First-principles data

1. GaAs, B replacing Ga, defect with full tetrahedral symmetry, q = 0: PBEsol at r2SCAN's lattice mean bond length d_B–As from the defect B to its 4 nearest As atoms (64-atom host supercell, 1×1×1 k-mesh) 2.168 angstrom